Calculated properties

## Si, complex formed by the vacancy and a Li interstitial defect (V<sub>Si</sub>–Li<sub>i</sub>), charge +1, spin 1, about Cs symmetry, nucleus: Si with 4 Si at 2.36 to 2.38 Å, 6.86 Å from the atom with the most spin
DFT-HSE06 results
Voronoi spin population of the atom: 0.035 electrons
s contribution to the site's PAW-sphere spin magnetisation: 0.002 electrons
net p-electron spin within the atom's projector augmented-wave sphere: 0.014 electrons
d-projected spin magnetization within the atom's PAW sphere: 0.001 electrons